compound & space group & functional & result \\
\hline
V2 Zn1 & P2$_1$/m & r²SCAN & V 3d orbital occupancy per atom 4.0; occupied V 3d band center relative to the Fermi level -1.63 eV; Zn 3d orbital occupancy per atom 9.9; occupied Zn 3d band center relative to the Fermi level -7.39 eV \\
LaPt3Ge & P4mm & r²SCAN & La 5d orbital occupancy per atom 2.0; occupied La 5d band center relative to the Fermi level -3.36 eV; La 4f orbital occupancy per atom 0.2; occupied La 4f band center relative to the Fermi level -2.48 eV; Pt 5d orbital occupancy per atom 9.0; occupied Pt 5d band center relative to the Fermi level -3.60 eV \\